DFT (PBEsol) gives wurtzite AlN doped with 16.7% La on the cation sites, with the dopants aligned in continuous columns along the c axis (fully relaxed Al40La8N48 supercell) a static relative permittivity εr normal to c at constant strain of 12.22 and a static k value along c at fixed strain of 12.84. DFT (LDA) gives wurtzite GaN co-doped with Sr (16.7% of cation sites) and Ge (16.7% of cation sites) (zero pressure, one Ga32Sr8Ge8N48 SQS) (remark: not checked against measurements; linear only in small fields) a static relative permittivity εr normal to c at constant strain of 11.94 and a static k value along c at fixed strain of 13.83. hybrid DFT (HSE06) gives wurtzite AlN co-doped with Sr (8.33% of cation sites) and Ge (8.33% of cation sites) (zero pressure, one Al40Sr4Ge4N48 SQS) a static relative permittivity εr normal to c at constant strain of 8.63 and a static k value along c at fixed strain of 11.00. DFT (PBEsol) gives wz-Al0.67Sc0.33N with a cation-site Ga concentration of 8.33% ((0001) epitaxial film, -3% biaxial strain, alloy modeled by one Al28Sc16Ga4N48 SQS) (remark: not checked against measurements) a static relative permittivity εr normal to c at constant strain of 9.91 and a static k value along c at fixed strain of 11.95.